Computed values

* Y2Mo4O15 (space group P21/c, no. 14): DD-r²SCANH with spin-orbit coupling excess of the least direct gap over the band gap by DD-r2SCANH 0.06 eV
* Si2P2S (space group Cmc21, no. 36): DD-r²SCANH excess of the least direct gap over the band gap by DD-r2SCANH 0.02 eV
* Mg2AlNbO6 (space group R3): DD-r²SCANH with spin-orbit coupling excess of the least direct gap over the band gap by DD-r2SCANH 0.23 eV
* Ag4CdP12 (space group P21/c, no. 14): DD-r²SCANH with spin-orbit coupling excess of the least direct gap over the band gap by DD-r2SCANH 0.16 eV
* ZrSn3O8 (space group Pmn21, no. 31): DD-r²SCANH with spin-orbit coupling excess of the least direct gap over the band gap by DD-r2SCANH 0.00 eV
* Tl2Sn2TeS4 (space group C2/c): DD-r²SCANH with spin-orbit coupling excess of the least direct gap over the band gap by DD-r2SCANH 0.25 eV
* InGeS3 (space group P-31m, no. 162): DD-r²SCANH with spin-orbit coupling excess of the least direct gap over the band gap by DD-r2SCANH 0.72 eV
* KTlSe (space group P21/m, no. 11): DD-r²SCANH with spin-orbit coupling excess of the least direct gap over the band gap by DD-r2SCANH 0.19 eV
* Ag2CdO4 (space group I41/amd, no. 141): DD-r²SCANH with spin-orbit coupling excess of the least direct gap over the band gap by DD-r2SCANH 0.30 eV
* NaTaS2 (space group P-6m2, no. 187): DD-r²SCANH with spin-orbit coupling excess of the least direct gap over the band gap by DD-r2SCANH 0.83 eV
* CaBi2O6 (space group P-31m, no. 162): DD-r²SCANH with spin-orbit coupling excess of the least direct gap over the band gap by DD-r2SCANH 0.19 eV
* MgIn4P4Te (space group Imm2, no. 44): DD-r²SCANH with spin-orbit coupling excess of the least direct gap over the band gap by DD-r2SCANH 0.00 eV